Simulation summary

| Crystal | Symmetry | Method | Result |
|---|---|---|---|
| AgBaS₃Sc | P2₁/m, #11 | r2SCAN | zz component of the Ag electric-field-gradient tensor in its principal axis system 4.36 ×10²¹ V/m²; EFG asymmetry (Ag) 0.11; zz component of the Ba electric-field-gradient tensor in its principal axis system -3.88 ×10²¹ V/m²; EFG asymmetry (Ba) 0.18; magnitude of CQ(Ba) 22.1 MHz; highest ν_NQR(Ba) 11.1 MHz |
| Al₂CV₃ | P4₁32, #213 | r2SCAN | zz component of the V electric-field-gradient tensor in its principal axis system -7.40 ×10²¹ V/m²; EFG asymmetry (V) 0.99; magnitude of CQ(V) 9.31 MHz; highest ν_NQR(V) 1.78 MHz; zz component of the Al electric-field-gradient tensor in its principal axis system -0.75 ×10²¹ V/m²; EFG asymmetry (Al) 0.00 |